(010) ZnSiO<sub>3</sub> surface (No. 30), t<sub>film</sub> = 7.2 Å
functional: r2SCAN
VBM depth below vacuum: 6.94 eV

AgPtY (No. 63)
functional: PBEsol
lowest optical phonon frequency at Γ (imaginary shown as negative): 69.88 1/cm

Ca2Pt3Sn (R-3m), Ni substituting for Pt, 1 in 12
functional: r2SCAN
average DOS within approximately ±0.4 eV of the Fermi level: 0.437 states/eV per atom

ScTe<sub>3</sub> (No. 63)
functional: rVV10
volume: 29.4 A^3/atom